DFT results

The reaction Al* + 3 F* + 3 HI(g) → Al vacancy + AlI3(g) + 3 HF(g) at a top Al atom (originally bonded to 5 F) on amorphous AlF3 (1.39 nm² cell) was studied in ωB97M-V//r2SCAN+rVV10 (remark: r2SCAN+rVV10 missed its lab check on which materials etch; one site of one small amorphous model), where its total reaction energy per atom removed equals 5.17 eV.